Q: What does RPBE ΔSCF on r2SCAN+rVV10 geometries give for a Cl atom (in ClH2Si; bonded to Si) of the adsorbed product of the step SiH2Cl2 → SiH2Cl* + Cl* on clean Ta(110) (adsorbed at a surface density of 0.81 × 10¹⁴ per cm²) (remark: not checked against measurements; the product may have lower forms)?
A: The ΔBE(Cl 2p3/2) vs. Cl bonded to Si in SiH₂Cl₂(g) (adsorbate-free surface work function Φ added) is -2.54 eV.

Task: estimate the PBEsol ΔSCF on r2SCAN+rVV10 geometries result for a Cl atom (bonded to 2 In of the surface) of reacted HCl (split into Cl (on In) and H (on O)) on bixbyite In₂O₃ exposing an adsorbate-free (111) plane (adsorbed at a surface density of 0.56 × 10¹⁴ per cm²) (remark: not checked against measurements; other products may be lower).
Answer: Cl 2p3/2 core-electron binding energy shift (ΔCEBE) relative to Cl bound to H in an isolated HCl molecule -3.83 eV

Task: estimate the PBEsol ΔSCF on r2SCAN+rVV10 geometries result for a Cl atom (bonded to Nb, and to Hf of the surface; Cl-Nb 2.51 Å, Cl-surface Hf 2.61 Å) of intact adsorbed NbCl5 on hydroxylated monoclinic HfO₂ (1̄11) facet with 2.3 terminal OH and 2.3 μ-OH groups per nm² (adsorbed at a surface density of 0.76 × 10¹⁴ per cm²) (remark: not checked against measurements; a bond of the surface opens).
Answer: core-level Cl 2p3/2 binding-energy shift relative to Cl bonded to Nb in gaseous NbCl₅, a mean over 5 such atoms -1.77 eV

Task: estimate the r2SCAN ΔSCF on r2SCAN+rVV10 geometries result for a Cl atom (bonded to W) of intact adsorbed WCl5 on bare TiN(100) surface (adsorbed at a surface density of 0.86 × 10¹⁴ per cm²) (remark: not checked against measurements; a charge-transfer final state, so the main line may lie higher; may include a change of magnetic state).
Answer: ΔBE(Cl 2p3/2) vs. Cl bonded to H in HCl(g) (adsorbate-free surface work function Φ added) -7.01 eV and Cl 2p3/2 BE shift due to final-state effects, referenced to Cl bound to H in HCl vapor (WF of the adsorbate-free surface added to the BE) -3.65 eV

Q: What does PBEsol ΔSCF on r2SCAN+rVV10 geometries give for a Cl atom (bonded to Ta; one of 5 alike) of intact adsorbed TaCl5 on Si(100)-(2×1) slab with one OH at the same end of every dimer in a row and one H at the opposite end (adsorbed at a surface density of 0.85 × 10¹⁴ per cm²) (remark: not checked against measurements; the surface is metastable, as it has a lower form)?
A: The core-level Cl 2p3/2 binding-energy shift relative to Cl bonded to Ta in gaseous TaCl₅, a mean over 5 such atoms is -2.56 eV.

Q: What does PBEsol ΔSCF on r2SCAN+rVV10 geometries give for a Cl atom (in ClH2Si; bonded to Si, and to Ti of the surface) of reacted SiH2Cl2 (split into ClH2Si (on O and Ti) and Cl (on Ti)) on bare anatase TiO2(101) (coverage 0.86 per nm²) (remark: not checked against measurements; other products may be lower)?
A: The Cl 2p3/2 core-electron binding energy shift (ΔCEBE) relative to Cl bound to Si in an isolated SiH₂Cl₂ molecule is -1.50 eV.

Q: What does HSE06 ΔSCF on r2SCAN+rVV10 geometries give for a Cl atom (in Cl4Nb; bonded to Nb; one of 2 alike) of reacted NbCl5 (split into Cl4Nb (on Al and O) and Cl (on Al)) on clean α-Al₂O₃(0001) (adsorbed at a surface density of 0.73 × 10¹⁴ per cm²) (remark: not checked against measurements; other products may be lower)?
A: The core-level Cl 2p3/2 binding-energy shift relative to Cl bonded to Nb in gaseous NbCl₅, a mean over 5 such atoms is -2.24 eV.

Q: What does RPBE ΔSCF on r2SCAN+rVV10 geometries give for a Cl atom (bonded to Si, and to Ni of the surface) of intact adsorbed SiMe2Cl2 on bare NiSi(010), in the setting Pnma, whose b is the shortest axis (coverage 0.89 per nm²) (remark: not checked against measurements; the thin slab distorts; the surface is metastable, as it has a lower form; at best metastable, as a reacted form is lower)?
A: The core-level Cl 2p3/2 binding-energy shift (relative to Cl bonded to Si in gaseous SiMe2Cl2, after adding the adsorbate-free surface's work function) is -0.82 eV.